DFT results

BeHgCdS3 (Imm2, No. 44) (at the lattice parameters of BeHgZnS3) was studied in HSE06 hybrid DFT, where its strong-absorption edge at α = 10 × 10⁴ cm⁻¹ equals 3.463 eV, its reflectance (589 nm) equals 20.25 %, its index of refraction at 589 nm equals 2.636, its optical extinction coefficient at a wavelength of 589 nm equals 0.004, its index of refraction at 193 nm equals 2.786 and its optical extinction coefficient at a wavelength of 193 nm equals 1.415.
Within r2SCAN meta-GGA, Cd2Pb2Se3Te (P3m1, No. 156) is found to have a strong-absorption edge at α = 10 × 10⁴ cm⁻¹ of 1.958 eV, a reflectance (589 nm) of 31.37 %, an index of refraction at 589 nm of 3.318, an optical extinction coefficient at a wavelength of 589 nm of 0.833, an index of refraction at 193 nm of 1.338 and an optical extinction coefficient at a wavelength of 193 nm of 1.698.
Within TASK, SrTaNO2 (Pmc2_1, No. 26) (uniaxial strain ∥ [010]: -1%) is found to have a strong-absorption edge at α = 10 × 10⁴ cm⁻¹ of 3.604 eV, a reflectance (589 nm) of 17.83 %, an index of refraction at 589 nm of 2.462, an optical extinction coefficient at a wavelength of 589 nm of 0.006, an index of refraction at 193 nm of 2.282 and an optical extinction coefficient at a wavelength of 193 nm of 1.048.
Fr3RbBrCl3 (Amm2, No. 38) was studied in r2SCAN meta-GGA, where its strong-absorption edge at α = 10 × 10⁴ cm⁻¹ equals 5.781 eV, its reflectance (589 nm) equals 5.875 %, its index of refraction at 589 nm equals 1.640, its optical extinction coefficient at a wavelength of 589 nm equals 0.000, its index of refraction at 193 nm equals 2.011 and its optical extinction coefficient at a wavelength of 193 nm equals 0.293.
Within MGGAC, BaAgPSe4 (I-4, No. 82) is found to have a strong-absorption edge at α = 10 × 10⁴ cm⁻¹ of 3.448 eV, a reflectance (589 nm) of 16.54 %, an index of refraction at 589 nm of 2.371, an optical extinction coefficient at a wavelength of 589 nm of 0.001, an index of refraction at 193 nm of 1.820 and an optical extinction coefficient at a wavelength of 193 nm of 1.137.
CaPb4S5 (I4/m, No. 87) was studied in HSE06 hybrid DFT, where its strong-absorption edge at α = 10 × 10⁴ cm⁻¹ equals 2.333 eV, its reflectance (589 nm) equals 32.49 %, its index of refraction at 589 nm equals 3.647, its optical extinction coefficient at a wavelength of 589 nm equals 0.126, its index of refraction at 193 nm equals 1.438 and its optical extinction coefficient at a wavelength of 193 nm equals 1.875.
Ca2Ga2O5 (Ima2, No. 46) (uniaxial strain ∥ [010]: +1.2%) was studied in HSEsol, where its strong-absorption edge at α = 10 × 10⁴ cm⁻¹ equals 5.412 eV, its reflectance (589 nm) equals 8.995 %, its index of refraction at 589 nm equals 1.857, its optical extinction coefficient at a wavelength of 589 nm equals 0.000, its index of refraction at 193 nm equals 2.164 and its optical extinction coefficient at a wavelength of 193 nm equals 0.271.
antifluorite magnesium germanide (uniaxial strain ∥ [001]: -1%) was studied in HSE06 hybrid DFT, where its strong-absorption edge at α = 10 × 10⁴ cm⁻¹ equals 2.348 eV, its reflectance (589 nm) equals 41.21 %, its index of refraction at 589 nm equals 4.582, its optical extinction coefficient at a wavelength of 589 nm equals 0.135, its index of refraction at 193 nm equals 0.690 and its optical extinction coefficient at a wavelength of 193 nm equals 2.363. As measured, unstrained Mg2Ge (Fm-3m) has a refractive index of 3.73.